{"compound": "anatase (TiO2)", "system": "substitutional nitrogen impurity at the oxygen site, charge +2, spin 1/2, about Cs symmetry, nucleus: Ti with 5 O at 1.84 to 2.09 Å and 1 N at 1.97 Å, 1.97 Å from the atom with the most spin", "method": "HSE06", "remark": "this charge is never the stable one", "isotropic ⁴⁷Ti hyperfine coupling a [MHz]": 4.05, "axial ⁴⁷Ti hyperfine coupling b (A∥ = a + 2b) [MHz]": 0.23, "quadrupole coupling eQVzz/h of ⁴⁷Ti [MHz]": 32.6, "field-gradient asymmetry η": 0.22, "net spin on the atom (in its Voronoi cell) [electrons]": -0.023, "net s spin on the atom (in its PAW sphere) [electrons]": -0.002}